First-principles data

Task: estimate the r²SCAN+rVV10 result for Ag18Bi5WSe18 (silver bismuth tungsten selenide) (P1, triclinic).
Answer: E_form -0.14 eV per atom

Task: estimate the r2SCAN result for Sm2TmSi2 (samarium thulium silicide) (P4/mbm, tetragonal).
Answer: E_form -0.79 eV per atom

Q: What does r2SCAN give for AgTe5 (silver telluride) (Cmcm, orthorhombic)?
A: The E_form is 0.02 eV per atom.

Q: What does r2SCAN give for CePd3As2 (C2/m)?
A: The E_form is -0.89 eV per atom.

Q: What does r²SCAN+U give for CdZn8Fe3(PO4)8 (P-1, triclinic)?
A: The E_form is -2.20 eV per atom.

Task: estimate the r2SCAN result for Nd3IO7 (C2221).
Answer: E_form -2.59 eV per atom

Task: estimate the r2SCAN result for Ti3FeAs2 (P-4m2).
Answer: E_form -0.81 eV per atom

Task: estimate the r2SCAN result for Ag2CdSiSeS3 (Pmn21).
Answer: E_form -0.54 eV per atom

Task: estimate the r²SCAN+U result for ZnNiGeO4 (P4122, tetragonal).
Answer: E_form -1.69 eV per atom

Q: What does r2SCAN give for intermetallic Li7Pb2 (P-3m1, trigonal)?
A: The E_form is -0.38 eV per atom.

Q: What does HSE06+D3 give for CuAlP2S6 (R3, rhombohedral)?
A: The E_form is -0.55 eV per atom.

Q: What does r2SCAN give for CuCrVS4 (copper chromium vanadium sulfide) (Imma, orthorhombic)?
A: The E_form is -0.95 eV per atom.